First-principles data

| Crystal | Space group | System | Theory | Remark | Result |
|---|---|---|---|---|---|
| amorphous indium-zinc oxide (1:3 In:Zn) | - | Zn atom (bonded to 4 O; 3.87 Å from the defect) at an O vacancy (charge 0; the missing O was bonded to 2 In and 1 Zn; nearest metals In at 2.0 Å, In at 2.1 Å, Zn at 2.6 Å, Zn at 2.8 Å and Zn at 3.4 Å) | r2SCAN meta-GGA | not checked against measurements; a learned potential made the glass; it may ionize in a larger cell; with the core hole its sign may differ | initial-state contribution to the Zn 1s binding energy shift from the average over Zn atoms in the defect-free film 0.19 eV; Zn 1s BE shift (initial state only, same atom, defective minus pristine) 0.12 eV |
| gas-phase formation of MoH$_2$(O)$_2$ and SiH$_3$Br from MoH(O)$_2$Br and SiH$_4$ via ligand exchange | - | - | ωB97X-D3(BJ) | - | molar reaction entropy Δ$_r$S at T = 298 K and p = 1 bar 6.5 J/(mol K); reaction zero-point energy change ΔE$_{ZPE}$ 0.9 kJ mol⁻¹ |
| a-InGaZnO (In:Ga:Zn = 1:1:4) | - | O atom (bonded to 2 In, 1 Ga and 1 Zn at 1.84 to 2.17 Å), no defects, quench #6 | LAK on r2SCAN geometries | such values missed their lab check; a learned potential made the glass | C_Q (e²qQ/h) of ¹⁷O -2.17 MHz |
| tetragonal SrTiO3 | I4/mcm | Tc on Ti's site, charge 0, spin 3/2, about C1 symmetry, nucleus: Ti with 6 O at 1.88 to 2.05 Å, 3.9 Å from the atom with the most spin, mean of 3 alike | r2SCAN on HSE06 geometries | hardly checked against measurements for such a metal; some of the distortion may be the host's own; in a test radical the isotropic part was over 25% off the all-electron value | isotropic hyperfine parameter a for ⁴⁷Ti 0.78 MHz; A$_{dip}$(⁴⁷Ti) (A∥ = A$_{iso}$ + 2A_dip) -0.10 MHz |
| gas-phase protolysis Ru(Me-amd)2(CO)2 + HCOOH → Ru(Me-amd)(HCOO)(CO)2 + HMe-amd | - | HMe-amd: N,N'-dimethylacetamidine, Me-amd: N,N'-dimethylacetamidinate | PBE0-D3(BJ)//ωB97X-D3(BJ) | the same calculation in ωB97M-V missed its lab check on activation energies; the saddle lies below the separated products | enthalpy of activation at 298 K (singlet pathway, from separated reactants) 8.7 kJ mol⁻¹ |
| SiH$_2$Cl$_2$ on MnP-type RhSi(011) (axes b < a < c), Si termination, precovered with 10.1 F per nm² | - | slab area 1.58 × 10⁻¹⁴ cm² per cell | rev-vdW-DF2 | this method missed its lab check on clean surfaces; the surface itself rearranges; the layer rearranges into a lower form than its reference; an adsorbed state may be short-lived; the layer has a lower arrangement that the search missed; may include a further rebuilding of the surface | adsorption energy penalty vs. the clean surface (positive = weaker binding) 0.04 eV |
| amorphous SiO2 with 4.1 OH per nm² | - | band of the O-H stretch of hydrogen-bonded OH bonded to Si (one mode per cell) at the reacting site after the step O-H* + (O)2Hf(C5H5)(NMe2)* → (O)3Hf(C5H5)* + HNMe2 (earlier: HfCp(NMe2)3 binds at O-H and loses NMe2 as HNMe2, then the grafted group loses NMe2 as HNMe2 to another O-H), 1.5 nm² cell | r2SCAN+rVV10 | one small patch, and a learned potential made the glass; the product may have lower forms | mean bond length ⟨r⟩ of the stretching bonds 0.968 Å; interatomic force constant along the bond axis, from the Cartesian Hessian 46.5 eV/Å²; H···O hydrogen-bond length 1.98 Å |
| monoclinic hafnium oxide | - | (Li$_{\mathrm{i}}$–Ti$_{\mathrm{Hf}}$) defect complex, energetically preferred configuration in each charge state | DD-r2SCAN | the supercell may bias an open shell's anisotropy; not checked against measurements | lowest principal elastic dipole moment at charge -1 and E$_F$ = E$_v$ (positive sign: defect expands the lattice) -0.3 eV; median eigenvalue of P$_{ij}$ for q = -1 and E$_F$ = E$_v$ (positive = lattice expansion) 1.6 eV; largest eigenvalue of the defect force-dipole tensor at charge -1, with the Fermi level at the valence band edge (positive when the defect expands the lattice) 11.5 eV |